Relaxed structures from a DFT study of F on C's site at the Si core of the 90° Shockley partial in SiC (F-43m)

They can include metastable forms and reference structures, such as a clean host or a free molecule. Learned potentials proposed many of the starting structures, and made any amorphous part.

The defect in the dipole's cell (C287FSi288, charge -1), relaxed in r2SCAN:
576
Lattice="15.0888 -15.1411 0.0158 16.9147 15.1411 -0.0209 0 0 12.3218" pbc="T T T"
C 8.445 -7.899 0.011
C 13.823 -7.884 0.007
C 19.139 -7.873 0.006
Si 15.606 -7.255 0.007
Si 20.906 -7.255 0.004
C 15.644 -5.365 0.01
C 20.927 -5.382 0.01
Si 22.698 -4.785 0.026
Si 12.073 -4.71 0.015
Si 17.428 -4.736 0.008
C 22.752 -2.9 0.027
C 27.847 -2.916 0.007
C 12.169 -2.808 0.028
C 17.533 -2.847 0.008
Si 14.006 -2.199 0.023
C 2.631 -0.312 0.02
C 14.236 -0.308 0.046
Si 16.062 0.323 0.015
C 16.267 2.211 0.01
C 27.273 2.154 0.003
C 11.078 2.353 -0.003
Si 18.073 2.84 0.002
Si 12.827 2.905 0.009
C 18.15 4.73 0.005
C 23.549 4.674 0.028
C 12.868 4.77 0.011
Si 25.355 5.324 0.002
Si 14.631 5.38 0.008
Si 19.948 5.35 0.007
C 9.34 7.246 0
C 19.964 7.248 0.002
C 14.636 7.257 0.009
Si 11.105 7.855 0.023
Si 16.401 7.887 0.001
Si 21.758 7.881 0.007
C 11.081 9.718 0.05
C 16.362 9.774 -0.005
C 21.724 9.783 -0.01
Si 12.828 10.357 0.007
Si 18.129 10.405 -0.01
Si 10.922 0.502 0.109
Si 23.544 2.753 0.066
Si 24.523 -2.322 0.172
C 25.058 -0.5 0.606
Si 8.778 0.564 0.79
C 26.593 -0.494 1.314
C 9.395 -2.738 1.426
C 8.465 2.286 1.438
C 13.059 -12.938 1.543
Si 14.822 -12.298 1.546
C 14.742 -10.409 1.546
C 20.042 -10.38 1.531
Si 11.132 -9.808 1.547
Si 16.509 -9.773 1.545
C 11.13 -7.899 1.543
C 16.492 -7.887 1.546
C 21.778 -7.884 1.54
Si 7.536 -7.254 1.547
Si 12.924 -7.252 1.55
Si 18.261 -7.253 1.545
C 12.965 -5.351 1.55
C 18.291 -5.371 1.547
C 7.524 -5.348 1.522
Si 20.064 -4.755 1.549
Si 9.334 -4.684 1.547
Si 14.765 -4.73 1.549
C 20.147 -2.871 1.544
C 3.817 -2.824 1.542
Si 5.599 -2.166 1.549
Si 16.685 -2.208 1.547
C 22.17 -0.384 1.492
C 16.925 -0.321 1.535
Si 18.752 0.308 1.504
Si 30.182 0.31 1.507
C 3.279 2.222 1.527
C 18.955 2.195 1.533
Si 20.791 2.799 1.536
Si 5.006 2.885 1.514
Si 10.212 2.951 1.534
C 15.491 4.737 1.549
C 20.842 4.699 1.544
C 26.245 4.658 1.537
C 10.22 4.799 1.541
Si 6.703 5.398 1.51
Si 17.273 5.365 1.545
C 22.658 7.231 1.549
C 17.287 7.256 1.542
Si 19.069 7.884 1.541
C 19.036 9.78 1.532
Si 15.465 10.395 1.536
Si 20.82 10.415 1.533
C 15.373 12.28 1.522
Si 17.115 12.927 1.518
C 16.897 14.819 1.512
Si 23.547 -7.29 1.553
C 23.542 -5.443 1.561
Si 25.291 -4.835 1.628
C 14.871 -2.838 1.557
Si 21.921 -2.273 1.556
Si 26.966 -2.328 1.555
Si 11.27 -2.14 1.554
C 5.385 -0.267 1.585
Si 3.514 0.334 1.553
Si 13.413 0.34 1.612
C 13.629 2.228 1.561
Si 26.272 2.725 1.551
Si 15.415 2.848 1.552
Si 22.65 5.318 1.569
Si 11.992 5.387 1.551
C 11.989 7.249 1.56
Si 13.75 7.876 1.55
C 13.714 9.752 1.55
C 25.263 -2.993 1.717
C 11.586 -0.257 1.686
C 24.384 2.103 1.657
Si 23.919 0.231 1.869
F 8.48 -0.474 2.001
Si 8.445 -2.747 3.037
C 29.283 -0.337 3.006
Si 21.337 0.267 3.021
Si 27.406 0.264 2.961
Si 7.605 2.926 3.017
C 7.594 4.791 3.037
C 15.727 -12.93 3.082
Si 17.479 -12.292 3.084
C 12.053 -10.427 3.086
C 17.402 -10.406 3.082
Si 13.835 -9.783 3.085
Si 19.157 -9.766 3.078
C 8.44 -7.895 3.094
C 13.823 -7.889 3.086
C 19.134 -7.892 3.082
Si 15.605 -7.257 3.086
Si 20.896 -7.275 3.081
Si 10.245 -7.244 3.084
C 15.643 -5.367 3.088
C 20.903 -5.418 3.088
C 10.282 -5.34 3.07
Si 22.668 -4.845 3.095
Si 6.656 -4.697 3.086
Si 12.075 -4.714 3.091
Si 17.427 -4.737 3.086
C 22.675 -3.019 3.092
C 27.85 -2.901 3.102
C 6.536 -2.762 3.084
C 12.145 -2.803 3.102
C 17.531 -2.85 3.085
Si 2.876 -2.207 3.08
Si 14.006 -2.194 3.097
Si 19.32 -2.226 3.081
C 2.648 -0.313 3.073
C 14.277 -0.31 3.119
C 19.542 -0.338 3.06
Si 0.841 0.32 3.062
Si 16.089 0.32 3.089
C 16.28 2.209 3.085
C 21.656 2.152 3.098
C 27.248 2.16 3.063
C 5.867 2.313 3.062
C 11.022 2.318 3.101
Si 18.081 2.836 3.078
Si 29.037 2.818 3.057
Si 12.797 2.882 3.1
C 18.154 4.728 3.082
C 23.546 4.672 3.129
C 12.854 4.758 3.095
Si 19.952 5.349 3.084
Si 25.352 5.322 3.085
Si 9.348 5.408 3.078
Si 14.624 5.373 3.089
C 19.966 7.247 3.08
C 9.34 7.26 3.085
C 14.632 7.252 3.089
Si 11.109 7.854 3.107
Si 16.399 7.885 3.083
Si 21.76 7.881 3.084
C 11.091 9.705 3.132
C 16.361 9.772 3.077
C 21.743 9.789 3.072
Si 12.829 10.361 3.096
Si 18.127 10.403 3.072
C 18.03 12.294 3.059
Si 14.469 12.917 3.054
Si 6.158 0.461 3.186
Si 23.533 2.754 3.186
Si 24.355 -2.347 3.269
Si 10.755 0.471 3.283
C 23.843 -0.515 3.733
Si 8.394 0.514 4.289
C 22.302 -0.503 4.407
C 26.735 -0.381 4.546
C 13.045 -12.941 4.617
Si 14.816 -12.302 4.62
C 14.738 -10.412 4.624
C 20.041 -10.373 4.621
Si 11.15 -9.786 4.63
Si 16.507 -9.776 4.622
C 11.141 -7.887 4.626
C 16.489 -7.889 4.625
C 21.781 -7.882 4.62
Si 7.538 -7.251 4.644
Si 18.258 -7.256 4.622
Si 23.548 -7.278 4.641
Si 12.93 -7.248 4.624
C 12.972 -5.352 4.626
C 18.286 -5.377 4.626
C 23.544 -5.425 4.648
C 7.531 -5.34 4.646
Si 20.058 -4.767 4.625
Si 9.336 -4.666 4.574
Si 14.768 -4.73 4.629
C 20.133 -2.893 4.625
C 3.804 -2.839 4.621
C 14.878 -2.841 4.629
C 9.412 -2.691 4.641
Si 21.904 -2.329 4.614
Si 26.96 -2.271 4.632
Si 5.57 -2.167 4.62
Si 16.689 -2.205 4.625
C 5.241 -0.285 4.637
C 16.931 -0.319 4.624
Si 3.469 0.33 4.617
Si 18.735 0.313 4.606
Si 30.161 0.308 4.564
C 3.276 2.224 4.608
C 13.645 2.229 4.635
C 18.946 2.201 4.621
C 8.455 2.372 4.573
Si 15.427 2.85 4.627
Si 20.773 2.815 4.624
Si 26.341 2.805 4.636
Si 5.005 2.894 4.606
Si 10.202 2.967 4.632
C 15.496 4.739 4.628
C 20.837 4.712 4.629
C 26.281 4.703 4.62
C 10.223 4.815 4.627
Si 22.646 5.333 4.647
Si 6.708 5.396 4.591
Si 11.993 5.393 4.638
Si 17.276 5.365 4.623
C 22.658 7.242 4.628
C 11.992 7.253 4.645
C 17.289 7.255 4.622
Si 13.753 7.876 4.631
Si 19.07 7.882 4.619
C 13.719 9.748 4.63
C 19.034 9.776 4.613
Si 15.466 10.399 4.616
Si 20.817 10.408 4.608
C 15.373 12.288 4.6
Si 17.116 12.93 4.596
C 16.898 14.822 4.572
Si 25.301 -4.823 4.687
C 25.278 -2.972 4.742
Si 11.293 -2.136 4.661
C 11.631 -0.257 4.738
Si 13.451 0.342 4.664
C 24.559 2.138 4.742
Si 24.989 0.259 4.954
C 7.867 -0.27 5.978
C 10.263 -5.333 6.138
Si 8.335 -2.125 6.099
C 19.63 -0.34 6.107
C 29.365 -0.34 6.12
Si 0.827 0.319 6.146
Si 21.51 0.259 6.052
Si 27.571 0.263 6.079
Si 6.094 0.365 6.149
C 21.689 2.154 6.14
C 5.886 2.26 6.139
Si 7.594 2.949 6.108
C 7.581 4.805 6.136
C 18.032 12.298 6.142
Si 14.474 12.908 6.141
C 15.719 -12.929 6.16
Si 17.469 -12.289 6.158
C 12.059 -10.421 6.169
C 17.401 -10.4 6.16
Si 13.839 -9.779 6.167
Si 19.153 -9.745 6.153
C 8.446 -7.896 6.178
C 13.824 -7.885 6.167
C 19.139 -7.87 6.16
Si 15.607 -7.255 6.166
Si 20.907 -7.253 6.161
Si 10.239 -7.244 6.161
C 15.644 -5.364 6.17
C 20.927 -5.38 6.169
Si 22.698 -4.783 6.186
Si 6.604 -4.71 6.17
Si 12.08 -4.716 6.16
Si 17.428 -4.735 6.167
C 22.751 -2.899 6.188
C 27.847 -2.914 6.168
C 6.536 -2.807 6.155
C 12.191 -2.823 6.166
C 17.534 -2.845 6.166
Si 2.879 -2.203 6.162
Si 14.028 -2.199 6.171
Si 19.331 -2.221 6.157
C 2.639 -0.311 6.16
C 14.308 -0.312 6.18
Si 16.097 0.323 6.163
C 16.283 2.213 6.167
C 27.272 2.155 6.164
C 11.083 2.365 6.167
Si 18.082 2.842 6.161
Si 23.545 2.754 6.227
Si 29.049 2.827 6.151
Si 12.834 2.908 6.173
C 18.155 4.733 6.165
C 23.55 4.676 6.19
C 12.873 4.776 6.175
Si 25.356 5.326 6.165
Si 9.344 5.409 6.162
Si 14.635 5.383 6.17
Si 19.952 5.353 6.167
C 9.34 7.259 6.167
C 14.639 7.261 6.171
C 19.967 7.251 6.163
Si 11.106 7.862 6.187
Si 16.404 7.89 6.163
Si 21.76 7.885 6.164
C 11.082 9.723 6.212
C 16.364 9.776 6.157
C 21.728 9.787 6.156
Si 12.829 10.359 6.168
Si 18.131 10.407 6.151
Si 24.522 -2.321 6.333
Si 10.942 0.51 6.32
C 25.057 -0.499 6.767
Si 8.843 0.514 7.328
C 26.593 -0.493 7.476
C 9.415 -2.743 7.608
C 8.457 2.327 7.63
C 13.059 -12.938 7.702
Si 14.821 -12.297 7.703
C 14.743 -10.408 7.705
C 20.031 -10.36 7.684
Si 11.134 -9.806 7.709
Si 16.509 -9.772 7.703
C 11.132 -7.893 7.705
C 16.492 -7.885 7.706
C 21.775 -7.873 7.702
Si 12.927 -7.254 7.709
Si 18.261 -7.251 7.704
Si 23.544 -7.283 7.717
Si 7.548 -7.234 7.715
C 12.963 -5.353 7.709
C 18.291 -5.369 7.708
C 23.541 -5.438 7.725
C 7.552 -5.303 7.706
Si 20.064 -4.753 7.71
Si 9.369 -4.67 7.662
Si 14.765 -4.73 7.71
C 20.146 -2.868 7.705
C 3.828 -2.816 7.708
C 14.876 -2.837 7.717
Si 21.921 -2.271 7.718
Si 26.966 -2.327 7.716
Si 11.335 -2.153 7.691
Si 16.691 -2.205 7.708
Si 5.615 -2.147 7.712
C 22.168 -0.382 7.654
C 5.333 -0.257 7.727
C 16.94 -0.318 7.698
Si 3.486 0.34 7.697
Si 13.512 0.33 7.732
Si 18.76 0.31 7.666
Si 30.181 0.31 7.664
C 3.264 2.228 7.681
C 13.655 2.224 7.712
C 18.962 2.198 7.695
Si 26.273 2.725 7.712
Si 20.795 2.804 7.697
Si 4.982 2.912 7.661
Si 15.43 2.852 7.709
Si 10.206 2.957 7.695
C 15.499 4.74 7.709
C 20.847 4.707 7.705
C 26.247 4.659 7.699
C 10.223 4.806 7.707
Si 22.656 5.327 7.728
Si 6.695 5.413 7.668
Si 11.993 5.388 7.712
Si 17.278 5.369 7.705
C 22.668 7.248 7.709
C 11.99 7.25 7.722
C 17.292 7.26 7.704
Si 13.75 7.877 7.711
Si 19.074 7.89 7.701
C 13.714 9.753 7.711
C 19.041 9.785 7.696
Si 15.465 10.396 7.697
Si 20.823 10.428 7.691
C 15.373 12.281 7.682
Si 17.113 12.929 7.678
C 16.896 14.82 7.663
Si 25.291 -4.833 7.79
C 11.773 -0.297 7.769
C 24.385 2.104 7.819
C 25.263 -2.991 7.879
Si 23.918 0.233 8.031
C 9.12 -0.284 9.024
Si 27.407 0.264 9.122
C 15.719 -12.928 9.242
Si 17.467 -12.287 9.242
C 12.055 -10.427 9.247
C 17.398 -10.403 9.243
Si 13.837 -9.782 9.246
Si 19.15 -9.758 9.237
C 13.824 -7.887 9.248
C 19.132 -7.886 9.244
Si 15.606 -7.256 9.248
Si 20.893 -7.269 9.244
Si 10.241 -7.235 9.243
C 20.902 -5.413 9.25
C 10.259 -5.312 9.229
Si 17.427 -4.736 9.249
Si 6.659 -4.641 9.248
C 6.648 -2.669 9.24
Si 2.871 -2.201 9.239
Si 19.319 -2.224 9.245
Si 8.608 -2.117 9.173
C 2.622 -0.308 9.223
C 19.54 -0.336 9.228
C 29.286 -0.337 9.166
Si 0.827 0.321 9.218
Si 21.336 0.269 9.185
C 11.022 2.242 9.228
C 16.287 2.212 9.248
C 27.249 2.159 9.224
C 5.814 2.369 9.212
Si 18.087 2.84 9.24
Si 29.039 2.817 9.218
Si 12.795 2.858 9.245
Si 7.573 2.961 9.164
C 18.16 4.734 9.243
C 7.579 4.813 9.202
Si 25.355 5.325 9.246
Si 9.343 5.407 9.239
Si 14.621 5.365 9.248
Si 19.959 5.357 9.245
C 14.63 7.247 9.249
C 9.338 7.26 9.248
C 19.978 7.262 9.241
Si 16.398 7.883 9.243
Si 21.774 7.902 9.245
C 16.36 9.77 9.237
C 21.763 9.826 9.233
Si 18.126 10.404 9.232
C 18.027 12.294 9.219
Si 14.468 12.916 9.214
C 8.444 -7.89 9.255
C 15.642 -5.364 9.251
Si 22.667 -4.842 9.257
Si 12.076 -4.709 9.251
C 22.674 -3.017 9.254
C 27.849 -2.902 9.263
C 12.163 -2.806 9.264
C 17.529 -2.847 9.251
Si 14.019 -2.191 9.26
C 14.303 -0.307 9.287
Si 10.878 0.348 9.26
Si 16.104 0.322 9.257
Si 5.99 0.513 9.314
C 21.657 2.155 9.261
Si 23.534 2.757 9.348
C 12.849 4.74 9.251
C 23.547 4.678 9.29
Si 11.108 7.852 9.267
C 11.091 9.704 9.293
Si 12.828 10.36 9.257
Si 24.355 -2.346 9.431
C 23.843 -0.514 9.896
Si 8.076 0.519 10.284
C 22.303 -0.503 10.569
C 26.736 -0.382 10.707
Si 30.16 0.307 10.727
C 8.436 2.321 10.691
C 16.897 14.823 10.737
C 13.045 -12.942 10.78
Si 14.815 -12.303 10.784
C 14.739 -10.412 10.787
C 20.03 -10.36 10.787
Si 11.152 -9.783 10.789
Si 16.507 -9.776 10.786
C 11.141 -7.88 10.783
C 16.49 -7.889 10.788
C 21.778 -7.876 10.784
Si 18.258 -7.256 10.786
Si 23.546 -7.279 10.802
Si 7.546 -7.237 10.798
Si 12.931 -7.246 10.788
C 18.286 -5.377 10.789
C 23.544 -5.425 10.809
C 7.55 -5.308 10.786
C 12.965 -5.347 10.792
Si 20.057 -4.767 10.788
Si 25.3 -4.824 10.848
Si 9.366 -4.676 10.783
Si 14.765 -4.728 10.794
C 20.133 -2.893 10.787
C 3.808 -2.834 10.774
C 14.872 -2.836 10.801
C 9.406 -2.748 10.766
Si 21.903 -2.328 10.776
Si 26.961 -2.272 10.793
Si 11.289 -2.159 10.822
Si 16.686 -2.205 10.793
Si 5.579 -2.147 10.772
C 5.151 -0.279 10.789
C 16.92 -0.318 10.802
Si 3.414 0.333 10.782
Si 13.436 0.339 10.817
Si 18.73 0.314 10.776
C 3.254 2.228 10.771
C 13.638 2.224 10.791
C 18.944 2.203 10.786
Si 15.422 2.847 10.786
Si 20.773 2.817 10.786
Si 26.343 2.805 10.796
Si 4.975 2.913 10.767
Si 10.195 2.906 10.757
C 15.493 4.736 10.788
C 20.839 4.716 10.79
C 26.283 4.704 10.78
C 10.216 4.772 10.773
Si 22.648 5.337 10.81
Si 6.697 5.406 10.752
Si 11.986 5.374 10.792
Si 17.275 5.364 10.784
C 11.987 7.239 10.803
C 17.289 7.255 10.782
C 22.664 7.253 10.79
Si 13.748 7.869 10.791
Si 19.071 7.884 10.781
C 13.716 9.743 10.79
C 19.035 9.777 10.771
Si 15.463 10.396 10.776
Si 20.815 10.418 10.771
C 15.371 12.286 10.76
Si 17.113 12.929 10.757
C 25.278 -2.973 10.903
C 11.594 -0.271 10.857
C 24.56 2.138 10.903
Si 24.99 0.259 11.115
C 7.772 -0.302 11.908
Si 8.322 -2.147 12.22
Si 21.509 0.258 12.214
Si 27.571 0.263 12.24
Si 7.581 2.945 12.242
C 15.718 -12.93 12.327
Si 17.468 -12.289 12.329
C 12.059 -10.421 12.329
C 17.4 -10.401 12.327
Si 13.839 -9.779 12.329
Si 19.153 -9.748 12.325
Si 10.239 -7.247 12.325
C 10.261 -5.339 12.319
Si 6.599 -4.717 12.325
C 6.525 -2.815 12.317
Si 2.877 -2.204 12.323
Si 19.331 -2.223 12.32
C 19.628 -0.341 12.27
C 29.366 -0.341 12.283
Si 0.823 0.318 12.319
Si 6.039 0.355 12.278
C 21.688 2.153 12.301
C 5.875 2.256 12.285
Si 29.05 2.827 12.312
C 7.582 4.794 12.286
Si 9.348 5.392 12.311
C 18.03 12.296 12.3
Si 14.474 12.907 12.302
